First-principles data

LAK on r2SCAN geometries predicts that an O atom (bonded to 3 In and 1 Ga; 2.82 Å from the defect) at an O vacancy holding two H (charge 0; as two H on metals; the missing O was bonded to 3 In and 1 Ga; nearest metals Ga at 1.9 Å, In at 2.2 Å, In at 2.3 Å, In at 2.5 Å and In at 3.4 Å) in In-Ga-O in the amorphous phase (In:Ga at. ratio 2:1) (remark: such values missed their lab check; a learned potential made the glass) has a quadrupole coupling C_Q of ¹⁷O of 2.20 MHz.
DFT-r2SCAN gives an O atom (bonded to 1 In, 2 Ga and 1 Zn at 1.88 to 2.23 Å) in amorphous InGaZnO4 of low density (4.75 g/cm³) (defect-free, quenched sample 4) (remark: such values missed their lab check; a learned potential made the glass) a quadrupole coupling C_Q of ¹⁷O of 3.94 MHz and a field-gradient asymmetry η of 0.56.
LAK on r2SCAN geometries gives an O atom (bonded to 2 In and 1 Ga at 1.82 to 2.13 Å) in a-InGaZnO (In:Ga:Zn = 2:1:2) (pristine structure from quench run 4) (remark: such values missed their lab check; a learned potential made the glass) a quadrupole coupling C_Q of ¹⁷O of 4.70 MHz.
DFT-r2SCAN predicts that an O atom (bonded to 2 In and 1 Zn; 2.55 Å from the defect) at an O vacancy (charge 0; the missing O was bonded to 3 In and 1 Zn; nearest metals Zn at 1.7 Å, In at 2.1 Å, In at 2.1 Å, In at 2.6 Å and In at 3.5 Å) in amorphous In-Ga-Zn oxide (In:Ga:Zn = 2:1:1) (remark: such values missed their lab check; a learned potential made the glass) has a quadrupole coupling C_Q of ¹⁷O of 4.93 MHz and a field-gradient asymmetry η of 0.34.
DFT-r2SCAN gives an O atom (bonded to 3 In; to 3 In and 1 Zn without the defect; 2.51 Å from the defect) at an O vacancy (charge 0; the missing O was bonded to 2 In and 1 Ga; nearest metals Ga at 1.5 Å, In at 1.8 Å, In at 2.5 Å, Ga at 3.4 Å and Zn at 3.5 Å) in a-InGaZnO (In:Ga:Zn = 3:1:2) (remark: such values missed their lab check; a learned potential made the glass) a quadrupole coupling C_Q of ¹⁷O of 3.43 MHz and a field-gradient asymmetry η of 0.86.
DFT-r2SCAN gives an O atom (bonded to 1 Ga and 2 Zn; 2.40 Å from the defect) at interstitial H (charge -1; as H on metal; nearest metals Zn at 1.8 Å, In at 1.8 Å, Ga at 2.6 Å, Zn at 2.9 Å and Zn at 3.0 Å) in amorphous In-Ga-Zn oxide (In:Ga:Zn = 1:3:2) (remark: such values missed their lab check; a learned potential made the glass; usually not the lowest form at this charge) a quadrupole coupling C_Q of ¹⁷O of 2.69 MHz and a field-gradient asymmetry η of 0.22.
r2SCAN with semicore states gives an O atom (bonded to 2 In and 1 Ga at 1.84 to 2.13 Å) in amorphous In-Ga-Zn oxide (In:Ga:Zn = 2:2:1) (defect-free, quenched sample 4) (remark: such values missed their lab check; a learned potential made the glass) a quadrupole coupling C_Q of ¹⁷O of 4.02 MHz.
HSE06 on r2SCAN geometries gives an O atom (bonded to 4 In; 2.97 Å from the defect) at an O vacancy holding one H (charge +1; as H on metal; the missing O was bonded to 3 In; nearest metals In at 2.1 Å, In at 2.3 Å, In at 3.1 Å, In at 3.7 Å and In at 3.9 Å) in amorphous In2O3 (remark: such values missed their lab check; a learned potential made the glass; includes a lasting rearrangement of the glass) a quadrupole coupling C_Q of ¹⁷O of 2.21 MHz.
DFT-r2SCAN gives an O atom (bonded to 2 In and 2 Ga; 3.76 Å from the defect) at an O vacancy holding one H (charge +1; as H on metal; the missing O was bonded to 2 In and 1 Ga; nearest metals Ga at 1.7 Å, In at 2.1 Å, In at 3.3 Å, In at 3.5 Å and Ga at 3.6 Å) in a-InGaZnO (In:Ga:Zn = 2:3:1) (remark: such values missed their lab check; a learned potential made the glass; the sign means little, as η is near 1) a quadrupole coupling C_Q of ¹⁷O of -2.34 MHz and a field-gradient asymmetry η of 0.92.
HSE06 on r2SCAN geometries predicts that an O atom (bonded to 1 In and 2 Ga; 2.90 Å from the defect) at an O vacancy (charge 0; the missing O was bonded to 1 In and 2 Ga; nearest metals Ga at 1.5 Å, Ga at 1.6 Å, In at 2.3 Å, In at 3.5 Å and Ga at 3.6 Å) in In-Ga-O in the amorphous phase (In:Ga at. ratio 1:1) (remark: such values missed their lab check; a learned potential made the glass; includes a lasting rearrangement of the glass) has a quadrupole coupling C_Q of ¹⁷O of 5.15 MHz.
HSE06 on r2SCAN geometries gives an O atom (bonded to 2 Ga and 1 Zn; 3.29 Å from the defect) at interstitial H (charge -1; as H on metal; nearest metals Zn at 1.7 Å, Zn at 1.7 Å, Zn at 2.6 Å, Ga at 2.6 Å and Zn at 3.4 Å) in amorphous Ga-Zn oxide (Ga:Zn = 1:2) (remark: such values missed their lab check; a learned potential made the glass; usually not the lowest form at this charge; the sign means little, as η is near 1) a quadrupole coupling C_Q of ¹⁷O of 5.28 MHz.
DFT-r2SCAN gives an O atom (bonded to 2 In and 1 Zn; 2.89 Å from the defect) at an O vacancy holding one H (charge +1; as H on metal; the missing O was bonded to 3 In; nearest metals In at 2.1 Å, In at 2.3 Å, In at 2.6 Å, In at 2.9 Å and In at 3.3 Å) in a-InGaZnO (In:Ga:Zn = 5:1:6) (remark: such values missed their lab check; a learned potential made the glass) a quadrupole coupling C_Q of ¹⁷O of 4.78 MHz and a field-gradient asymmetry η of 0.60.
LAK on r2SCAN geometries predicts that an O atom (bonded to 2 In, 1 Ga and 1 Zn; 3.20 Å from the defect) at an O vacancy holding one H (charge +1; as H on metal; the missing O was bonded to 1 In, 1 Ga and 1 Zn; nearest metals Ga at 1.9 Å, Zn at 2.3 Å, In at 2.6 Å, Zn at 3.0 Å and In at 3.5 Å) in a-InGaZnO (In:Ga:Zn = 4:2:3) (remark: such values missed their lab check; a learned potential made the glass; the sign means little, as η is near 1) has a quadrupole coupling C_Q of ¹⁷O of 2.72 MHz.
HSE06 on r2SCAN geometries predicts that an O atom (bonded to 1 In, 1 Ga and 2 Zn; 3.42 Å from the defect) at interstitial H (charge -1; as H on metal; nearest metals Zn at 1.5 Å, Ga at 2.1 Å, In at 3.3 Å, Zn at 3.4 Å and Ga at 3.5 Å) in a-InGaZnO (In:Ga:Zn = 1:2:1) (remark: such values missed their lab check; a learned potential made the glass; usually not the lowest form at this charge; includes a lasting rearrangement of the glass) has a quadrupole coupling C_Q of ¹⁷O of 3.06 MHz.
LAK on r2SCAN geometries gives an O atom (bonded to 1 In and 3 Zn; 3.49 Å from the defect) at an O vacancy holding one H (charge +1; as H on metal; the missing O was bonded to 1 In and 4 Zn; nearest metals Zn at 1.8 Å, Zn at 2.2 Å, In at 2.2 Å, Zn at 2.6 Å and Zn at 2.7 Å) in In-Zn-O in the amorphous phase (In:Zn at. ratio 1:5) (remark: such values missed their lab check; a learned potential made the glass) a quadrupole coupling C_Q of ¹⁷O of -3.76 MHz.
HSE06 on r2SCAN geometries gives an O atom (bonded to 2 In and 1 Zn; 3.49 Å from the defect) at interstitial H (charge -1; as a hydroxyl; nearest metals In at 2.6 Å, In at 2.7 Å, In at 2.7 Å, Zn at 2.9 Å and Zn at 3.1 Å) in amorphous In-Zn oxide (In:Zn = 1:1) (remark: such values missed their lab check; a learned potential made the glass; metals trap two of the electrons, and in HSE06 such forms are almost never as stable as charge +1; includes a lasting rearrangement of the glass; the sign means little, as η is near 1) a quadrupole coupling C_Q of ¹⁷O of -6.25 MHz.
LAK on r2SCAN geometries predicts that an O atom (bonded to 3 In at 2.11 to 2.22 Å) in amorphous In-Ga oxide (In:Ga = 3:1) (defect-free, quenched sample 4) (remark: such values missed their lab check; a learned potential made the glass) has a quadrupole coupling C_Q of ¹⁷O of 3.56 MHz.
LAK on r2SCAN geometries gives an O atom (bonded to 3 Ga at 1.81 to 1.96 Å) in amorphous Ga2O3 (pristine structure from quench run 1) (remark: such values missed their lab check; a learned potential made the glass) a quadrupole coupling C_Q of ¹⁷O of 5.64 MHz.
DFT-r2SCAN predicts that an O atom (bonded to 3 Ga; 3.71 Å from the defect) at an O vacancy (charge 0; the missing O was bonded to 3 Ga; nearest metals Ga at 1.5 Å, Ga at 1.6 Å, Ga at 2.2 Å, Ga at 3.5 Å and Ga at 3.9 Å) in In-Ga-O in the amorphous phase (In:Ga at. ratio 1:5) (remark: such values missed their lab check; a learned potential made the glass) has a quadrupole coupling C_Q of ¹⁷O of 4.90 MHz and a field-gradient asymmetry η of 0.04.
LAK on r2SCAN geometries gives an O atom (bonded to 3 In and 1 Zn; 3.26 Å from the defect) at an O vacancy holding one H (charge +1; as H on metal; the missing O was bonded to 4 In; nearest metals In at 2.1 Å, In at 2.2 Å, In at 2.6 Å, In at 3.0 Å and In at 3.5 Å) in In-Zn-O in the amorphous phase (In:Zn at. ratio 2:1) (remark: such values missed their lab check; a learned potential made the glass; the sign means little, as η is near 1) a quadrupole coupling C_Q of ¹⁷O of 3.19 MHz.
LAK on r2SCAN geometries gives an O atom (bonded to 1 In and 2 Ga; 3.35 Å from the defect) at an O vacancy holding two H (charge +2; as one H on metal and a hydroxyl; the missing O was bonded to 1 In and 2 Ga; nearest metals Ga at 1.8 Å, In at 2.1 Å, Ga at 2.2 Å, In at 3.3 Å and Ga at 3.6 Å) in In-Ga-O in the amorphous phase (In:Ga at. ratio 1:2) (remark: such values missed their lab check; a learned potential made the glass; the structure isn't a minimum in HSE06) a quadrupole coupling C_Q of ¹⁷O of 4.33 MHz.
HSE06 on r2SCAN geometries gives an O atom (bonded to 3 In and 1 Zn; 2.82 Å from the defect) at an O vacancy holding two H (charge 0; as two H on metals; the missing O was bonded to 2 In, 1 Ga and 1 Zn; nearest metals Ga at 2.0 Å, In at 2.4 Å, Zn at 2.4 Å, In at 2.5 Å and In at 3.2 Å) in a-InGaZnO (In:Ga:Zn = 4:1:1) (remark: such values missed their lab check; a learned potential made the glass) a quadrupole coupling C_Q of ¹⁷O of 2.35 MHz.
HSE06 on r2SCAN geometries predicts that an O atom (bonded to 2 In and 1 Zn; 3.52 Å from the defect) at an O vacancy holding one H (charge -1; as H on metal; the missing O was bonded to 2 In and 1 Zn; nearest metals Ga at 1.1 Å, Zn at 1.8 Å, Zn at 2.0 Å, In at 3.3 Å and Zn at 3.4 Å) in a-InGaZnO (In:Ga:Zn = 3:1:1) (remark: such values missed their lab check; a learned potential made the glass; it may ionize in a larger cell; metals trap two of the electrons, and in HSE06 such forms are almost never as stable as charge +1) has a quadrupole coupling C_Q of ¹⁷O of 4.63 MHz.
LAK on r2SCAN geometries gives an O atom (bonded to 2 In and 1 Zn; 2.56 Å from the defect) at an O vacancy holding one H (charge -1; as H on metal; the missing O was bonded to 1 In, 1 Ga and 1 Zn; nearest metals Ga at 2.0 Å, In at 2.1 Å, Zn at 2.4 Å, In at 3.2 Å and Zn at 3.5 Å) in a-InGaZnO (In:Ga:Zn = 1:1:4) (remark: such values missed their lab check; a learned potential made the glass; it may ionize in a larger cell; metals trap two of the electrons, and in HSE06 such forms are almost never as stable as charge +1) a quadrupole coupling C_Q of ¹⁷O of 3.84 MHz.
HSE06 on r2SCAN geometries gives an O atom (bonded to 3 In and 1 Zn at 2.12 to 2.32 Å) in a-InGaZnO (In:Ga:Zn = 10:1:1) (pristine structure from quench run 1) (remark: such values missed their lab check; a learned potential made the glass; the sign means little, as η is near 1) a quadrupole coupling C_Q of ¹⁷O of 2.35 MHz.
LAK on r2SCAN geometries predicts that an O atom (bonded to 3 In; 1.68 Å from the defect) at interstitial H (charge +1; as a hydroxyl; nearest metals In at 2.5 Å, In at 2.6 Å, In at 2.7 Å, In at 2.7 Å and In at 3.0 Å) in a-InGaZnO (In:Ga:Zn = 5:1:3) (remark: such values missed their lab check; a learned potential made the glass) has a quadrupole coupling C_Q of ¹⁷O of -3.70 MHz.
LAK on r2SCAN geometries predicts that an O atom (bonded to 1 In and 2 Ga at 1.86 to 2.10 Å) in a-InGaZnO (In:Ga:Zn = 1:1:2) (pristine structure from quench run 6) (remark: such values missed their lab check; a learned potential made the glass) has a quadrupole coupling C_Q of ¹⁷O of 5.58 MHz.
DFT-r2SCAN predicts that an O atom (bonded to 1 Ga and 3 Zn; 3.09 Å from the defect) at an O vacancy (charge 0; the missing O was bonded to 2 In, 1 Ga and 1 Zn; nearest metals Ga at 1.7 Å, In at 2.1 Å, In at 2.4 Å, Zn at 2.7 Å and Zn at 2.9 Å) in a-InGaZnO (In:Ga:Zn = 2:1:3) (remark: such values missed their lab check; a learned potential made the glass; it may ionize in a larger cell) has a quadrupole coupling C_Q of ¹⁷O of 1.73 MHz and a field-gradient asymmetry η of 0.20.